DFT results

With r2SCAN, we obtain for Y₂Mo₃Pb₄ (space group #71) a width of the hyperbolic energy window of 0.00 eV, a C*_ab of 1, a L* value of 80, an a* (CIE 1976 L*a*b*) of 0.00, a color coordinate b* of -1 and a lowest principal plasma energy of 1.35 eV. Calculations on LiBiSb₂ (space group #123) (wavelength: 300, thickness: 10) with PBEsol, from the optical spectrum yield a Drude plasma energy ħω_p of 9.26 eV. Calculations on ordered PCl₁.₅I₁.₅ (space group #157) with rev-vdW-DF2 yield an E_f of -0.39 eV atom⁻¹. Calculations on Sr₃GaN₃ (space group #176) with r2SCAN yield a density of 4.64 g/cc, a formation energy ΔE_cp relative to the most competing phases of -30 meV atom⁻¹ and a crystal binding energy relative to isolated atoms of 4.03 eV atom⁻¹. Measurements on it find a density of 4.616 g/cm³ (hexagonal, 235 K, X-ray density).